Simulation summary

- amorphous InGaZnO4 (cooled at 270 K/ps), H atom (neighbours Zn at 1.59 Å (which has 3 O), In at 1.83 Å (5 O); nearest O at 2.53 and 2.58 Å) at interstitial H (charge -1; as H on metal; nearest metals Zn at 1.6 Å, In at 1.8 Å, Zn at 3.0 Å, Ga at 3.2 Å and In at 3.3 Å): HSE06 on r2SCAN geometries (remark: such values missed their lab check, which had only other elements; a learned potential made the glass; usually not the lowest form at this charge; includes a lasting rearrangement of the glass) NQCC C_Q for ²H 0.094 MHz, asymmetry parameter η of the electric field gradient tensor 0.15